Within r²SCAN+U+rVV10, CuAl(SO4)2Cl·14H2O (space group P-1) is found to have a VBM offset between the two spin channels of 0.14 eV and a spin splitting between the conduction band edges of 2.47 eV. RuPdMnO6 (space group C2/c) was studied in r²SCAN+U, where its VBM offset between the two spin channels equals 0.08 eV and its spin splitting between the conduction band edges equals 0.87 eV.